DFT results

At the rev-vdW-DF2 level, adsorbed CN on the (321) surface of molybdenum (in-plane cell area 1.11 nm²) shows a coverage-dependent average formation energy per adsorbate, θ = 0.9 nm⁻², relative to CH₄, NH₃ and H₂ in the gas phase of 0.36 eV, a coverage-dependent average formation energy per adsorbate, θ = 2.7 nm⁻², relative to CH₄, NH₃ and H₂ in the gas phase of 0.33 eV, a coverage-dependent average formation energy per adsorbate, θ = 5.4 nm⁻², relative to CH₄, NH₃ and H₂ in the gas phase of 0.32 eV, a coverage-dependent average formation energy per adsorbate, θ = 6.3 nm⁻², relative to CH₄, NH₃ and H₂ in the gas phase of 0.49 eV, a coverage-dependent average formation energy per adsorbate, θ = 8.1 nm⁻², relative to CH₄, NH₃ and H₂ in the gas phase of 0.74 eV and a coverage-dependent average formation energy per adsorbate, θ = 9.0 nm⁻², relative to CH₄, NH₃ and H₂ in the gas phase of 0.88 eV.

At the rev-vdW-DF2 level, a C5H5 adsorbate layer on the ruthenium (0001) surface (in-plane cell area 1.02 nm²) (remark: not checked against measurements) shows an E_form per adsorbate (mean, 1.0 nm⁻², reference states CH₄(g), H₂(g)) of 3.56 eV, an E_form per adsorbate (mean, 2.0 nm⁻², reference states CH₄(g), H₂(g)) of 3.64 eV, an E_form per adsorbate (mean, 2.9 nm⁻², reference states CH₄(g), H₂(g)) of 3.83 eV and an E_form per adsorbate (mean, 3.9 nm⁻², reference states CH₄(g), H₂(g)) of 4.08 eV.